Computed values

* marcasite-type iron diselenide (Pnnm, orthorhombic), positive charge carriers (holes): HSE06 with spin–orbit coupling S at carrier concentration 1e+18 cm⁻³ and T = 600 K 560 uV/K, S at carrier concentration 1e+19 cm⁻³ and T = 600 K 363 uV/K, S at carrier concentration 1e+20 cm⁻³ and T = 600 K 178 uV/K, S at carrier concentration 1e+21 cm⁻³ and T = 600 K 58 uV/K
* LaAu₂Zn₅ (Immm, orthorhombic), gold-197 Mössbauer spectra: r2SCAN QS(Au) -1.38 mm/s, Vzz(Au) -12.9 ×10²¹ V/m², asymmetry parameter η of the Au EFG tensor 0.25
* Ga₃AlO₆ (P1̄, triclinic), Al self-interstitial, under the most favorable growth conditions for the defect: r2SCAN with HSE06 band edges ΔHf (EF = E_VBM + Eg/2) 1.54 eV
* orthorhombic La₃TaO₇(001) on top of orthorhombic perovskite GdGaO₃(001): r2SCAN+rVV10 interfacial dipole energy -1.15 eV